Simulation summary

When hexagonal AgNi$_3$As$_3$ [P6$_3$/m] is calculated with r²SCAN+rVV10, the ΔE$_f$ is -0.13 eV/atom.

We ran r²SCAN+rVV10 on Pb3Sn2GeTe6 [P-3m1] and found that its shear modulus is 31.4 GPa and its Young modulus is 77 GPa.